First-principles data

At the r²SCAN's bands fitted to HSE06's (with spin-orbit coupling) level, Na3As (space group Fm-3m) (temperature: 600, bands: hse06, doping: 21) shows a HSE06+SOC band gap of the bands used (negative for band overlap) of 0.80 eV. According to r²SCAN's bands fitted to HSE06's (with spin-orbit coupling), Cu3Au3Ta2Te8 (space group R3m) (temperature: 900, bands: hse06, doping: 19) has a HSE06+SOC band gap of the bands used (negative for band overlap) of 1.54 eV. According to r²SCAN's bands fitted to HSE06's (with spin-orbit coupling), YBi (space group P-6m2) has a HSE06+SOC band gap of the bands used (negative for band overlap) of -0.07 eV. According to r²SCAN's bands fitted to HSE06's (with spin-orbit coupling), Ba2SrPbTe4 (space group Pmma) (temperature: 600, bands: hse06, doping: 21) has a HSE06+SOC band gap of the bands used (negative for band overlap) of 1.71 eV. According to r²SCAN's bands fitted to HSE06's (with spin-orbit coupling), PbHgS (space group P21/m) (temperature: 600, bands: hse06, doping: 20) has a HSE06+SOC band gap of the bands used (negative for band overlap) of 0.39 eV. At the r²SCAN's bands fitted to HSE06's (with spin-orbit coupling) level, SrSnSb2 (space group I-42d) (temperature: 300, bands: hse06, doping: 20) shows a HSE06+SOC band gap of the bands used (negative for band overlap) of 0.20 eV. According to r²SCAN's bands fitted to HSE06's (with spin-orbit coupling), MgCuAs (space group I-4c2) (temperature: 600, bands: hse06, doping: 21) has a HSE06+SOC band gap of the bands used (negative for band overlap) of 0.72 eV. At the r²SCAN's bands fitted to HSE06's (with spin-orbit coupling) level, ZnSb2 (space group P21/c) (temperature: 600, bands: hse06, doping: 19) shows a HSE06+SOC band gap of the bands used (negative for band overlap) of 0.80 eV. At the r²SCAN's bands fitted to HSE06's (with spin-orbit coupling) level, Ag2GeTe3 (space group Cc) shows a HSE06+SOC band gap of the bands used (negative for band overlap) of 0.27 eV. According to r²SCAN's bands fitted to HSE06's (with spin-orbit coupling), Pt2SnSiSe2 (space group R3) (temperature: 900, bands: hse06, doping: 19) has a HSE06+SOC band gap of the bands used (negative for band overlap) of 1.05 eV. According to r²SCAN's bands fitted to HSE06's (with spin-orbit coupling), Co2Ge3Te3 (space group R-3) (temperature: 600, bands: hse06, doping: 21) has a HSE06+SOC band gap of the bands used (negative for band overlap) of 0.77 eV. At the r²SCAN's bands fitted to HSE06's (with spin-orbit coupling) level, Au3InO6 (space group C2/m) (temperature: 900, bands: hse06, doping: 19) shows a HSE06+SOC band gap of the bands used (negative for band overlap) of 2.54 eV. At the r²SCAN's bands fitted to HSE06's (with spin-orbit coupling) level, LuAgMgTe3 (space group P63mc) (temperature: 600, bands: hse06, doping: 19) shows a HSE06+SOC band gap of the bands used (negative for band overlap) of 1.72 eV. At the r²SCAN's bands fitted to HSE06's (with spin-orbit coupling) level, TlCuO (space group I41/a) (temperature: 900, bands: hse06, doping: 19) shows a HSE06+SOC band gap of the bands used (negative for band overlap) of 1.24 eV. According to r²SCAN's bands fitted to HSE06's (with spin-orbit coupling), Na6LaSb3 (space group R-3m) (temperature: 900, bands: hse06, doping: 19) has a HSE06+SOC band gap of the bands used (negative for band overlap) of 0.93 eV. At the r²SCAN's bands fitted to HSE06's (with spin-orbit coupling) level, Hf4Te3Se5 (space group Pm) shows a HSE06+SOC band gap of the bands used (negative for band overlap) of 0.27 eV. At the r²SCAN's bands fitted to HSE06's (with spin-orbit coupling) level, GeSi2 (space group R-3) (temperature: 600, bands: hse06, doping: 21) shows a HSE06+SOC band gap of the bands used (negative for band overlap) of 0.89 eV. According to r²SCAN's bands fitted to HSE06's (with spin-orbit coupling), HfTeS (space group P2/m) (temperature: 600, bands: hse06, doping: 20) has a HSE06+SOC band gap of the bands used (negative for band overlap) of 0.08 eV. According to r²SCAN's bands fitted to HSE06's (with spin-orbit coupling), CaPbSnTe3 (space group I4mm) (temperature: 600, bands: hse06, doping: 19) has a HSE06+SOC band gap of the bands used (negative for band overlap) of 0.47 eV. According to r²SCAN's bands fitted to HSE06's (with spin-orbit coupling), Te8S (space group C2) (temperature: 300, bands: hse06, doping: 19) has a HSE06+SOC band gap of the bands used (negative for band overlap) of 0.63 eV. According to r²SCAN's bands fitted to HSE06's (with spin-orbit coupling), Cu2HgSnTe4 (space group I-4) has a HSE06+SOC band gap of the bands used (negative for band overlap) of 0.17 eV.